Calculated properties

| crystal | space group | system | experimental value | theory | net magnetic moment [μB per atom] |
|---|---|---|---|---|---|
| Ag4Cr3FeO8 | R-3m | - | - | PBE+U | 0.25 |
| half-Heusler MnNiSb | F-43m | - | saturation moment per atom 1.33 μB (C1_b half-Heusler) | DFT (PBEsol) | 1.33 |
| orthorhombic VMnAg₂F₇ | Imma | - | - | PBE+U | 0.64 |
| monoclinic MnCaO₂ | C2/m | (001) plane strained biaxially by -2.4% | - | DFT-LDA | 0.00 |
| MnNi2Si | Fm-3m | - | - | PW91 | 0.98 |
| CrB2O4F | P32 | - | - | DFT (r2SCAN) | 0.12 |
| rhombohedral Bi₈CuCo₃ | R-3 | - | - | DFT (PBE) | 0.00 |
| BaCaFe4O7 | Cc | - | - | DFT (r2SCAN) | 0.00 |